Simulation summary

* Ru3Ni3Ta2 (space group P-6m2, hexagonal): r2SCAN meta-GGA bulk modulus 265 GPa
* MoNbO4 (space group Cmmm, orthorhombic): r2SCAN meta-GGA bulk modulus 222 GPa
* Ag2Pu (space group P6/mmm, hexagonal): r2SCAN meta-GGA bulk modulus 76 GPa
* C5H4O3N2S2 (space group P-1, triclinic): r2SCAN+rVV10 bulk modulus 23 GPa